Simulation summary

Zr2GeC MAX phase [P6_3/mmc] by r²SCAN+SOC => density of states within about 0.2 eV of the Fermi energy 0.372 states/eV per atom
tetragonal Ni5AlSe2 [I4/mmm], biaxial ε∥ = +1.5%, (001) plane by TASK => density of states within about 0.2 eV of the Fermi energy 0.552 states/eV per atom
cubic UCo4Sn [F-43m] by DFT-LDA => density of states within about 0.2 eV of the Fermi energy 1.188 states/eV per atom
tetragonal SmFe2C2 [I4/mmm] by GGA-PBEsol => density of states within about 0.2 eV of the Fermi energy 1.929 states/eV per atom, electron spin polarization in an energy window around EF 70.41 %, Voigt–Reuss–Hill shear modulus 90.11 GPa, Young's modulus E in the Hill approximation 223.5 GPa, C11 301.7 GPa, C12 62.19 GPa
monoclinic RuCo6 [C2/m], (100)-plane biaxial strain: +1%, cell clamped out of plane by GGA-PBEsol => density of states within about 0.2 eV of the Fermi energy 1.466 states/eV per atom, electron spin polarization in an energy window around EF -29.83 %, highest spin moment of any atom 1.737 Bohr magnetons, average in-plane normal stress (+ tensile, − compressive) 4.496 GPa
monoclinic Zr2FeSi2 [C2/m], uniaxial strain ∥ [001]: -1.5% by GGA-PBEsol => density of states within about 0.2 eV of the Fermi energy 0.537 states/eV per atom, energy difference ΔE with respect to the unstrained lattice 2.672 meV/atom, uniaxial stress σ (positive in tension) -3.762 GPa
tetragonal Li8Cu [I4/mmm], biaxial ε∥ = -1%, (100) plane by r²SCAN => density of states within about 0.2 eV of the Fermi energy 0.423 states/eV per atom
orthorhombic Mo2Co3Si4 [Imm2], biaxial ε∥ = +1.2%, (001) plane by mBEEF => density of states within about 0.2 eV of the Fermi energy 0.724 states/eV per atom
TiCo2PtSi4 [Pm] by OFR2 => density of states within about 0.2 eV of the Fermi energy 0.461 states/eV per atom
Zr4C2AsSe [P-6m2], on the lattice of Ti4C2AsSe by GGA-PBEsol => density of states within about 0.2 eV of the Fermi energy 0.378 states/eV per atom
VReSe4 [Cm], at 4 GPa by r²SCAN+rVV10 => density of states within about 0.2 eV of the Fermi energy 0.337 states/eV per atom
Ba2WCuO6 [I4/mmm] by WC (remark: doubtful: the run may have ended in a false, metastable or unconverged electronic or spin state) => density of states within about 0.2 eV of the Fermi energy 0.259 states/eV per atom, highest spin moment of any atom 0.000 Bohr magnetons
cubic YAgCuCd [F-43m] by HSE => density of states within about 0.2 eV of the Fermi energy 0.553 states/eV per atom, Fermi-surface average of vF 6.362 10⁵ m/s
trigonal TiW2S2Se4 [P3m1] by HSE06+D3(BJ) => density of states within about 0.2 eV of the Fermi energy 0.147 states/eV per atom
Mg3Pt4Al [I4/mmm] by GGA-PBEsol => density of states within about 0.2 eV of the Fermi energy 0.199 states/eV per atom
trigonal PtRuF6 [P312] by r²SCAN => density of states within about 0.2 eV of the Fermi energy 0.386 states/eV per atom, highest spin moment of any atom 0.635 Bohr magnetons